r2SCAN run on 4H-SiC, B(Si)–C(Si) complex, 4H polytype, charge 0, C1 symmetry, local vibrational mode: the highest of 5 found about its light atoms, mostly of atoms other than the defect's C and B, in a phonon gap (remark: further local modes may be missing) finished: fraction of the mode's kinetic energy on a C atom 1.65 Å from the defect's B atom = 0.03
r2SCAN run on zinc-blende InP [F-43m], N on P's site next to P on In's site, charge 0, C3v symmetry, local vibrational mode: the highest of 7 found about its light atoms, 2-fold degenerate (remark: further local modes may be missing) finished: proportion of the vibrational mode's kinetic energy localised on the nitrogen of the defect = 0.94
r2SCAN run on wurtzite GaN [P63mc], B on Ga's site next to In on Ga's site, charge +1, C1 symmetry, local vibrational mode: the 4th highest of 9, mostly of atoms other than the defect's B, in a phonon gap finished: modal KE fraction (N neighbour, 1.51 Å from defect B) = 0.38, modal KE fraction (N neighbour, 1.52 Å from defect B) = 0.33, modal KE fraction (N neighbour, 1.55 Å from defect B) = 0.18
r2SCAN run on HfZrO₄ [Pc, monoclinic], La(Hf)–Hᵢ complex, polar orthorhombic phase, Hf and Zr in alternate (001) planes, charge -2, C1 symmetry, local vibrational mode: the 3rd highest of 3 finished: proportion of the vibrational mode's kinetic energy localised on the hydrogen of the defect = 0.93, modal KE fraction (O neighbour, 2.22 Å from defect H) = 0.03
r2SCAN run on periclase (MgO), B(Mg)–Sc(Mg) complex, charge +1, Cs symmetry, local vibrational mode: the 3rd highest of 3 finished: proportion of the vibrational mode's kinetic energy localised on the boron of the defect = 0.56, modal KE fraction (O neighbour, 1.55 Å from defect B) = 0.10, proportion of the vibrational mode's kinetic energy carried by an O neighbour 1.54 Å away from the B of the defect (greater share of 2 such neighbours) = 0.05, fraction of the mode's kinetic energy on an O atom 1.54 Å from the defect's B (smaller fraction of 2 such atoms) = 0.04, fraction of the mode's kinetic energy on a Mg atom 2.54 Å from the defect's B atom = 0.02, fraction of the mode's kinetic energy on a Mg atom 2.53 Å from the defect's B atom = 0.02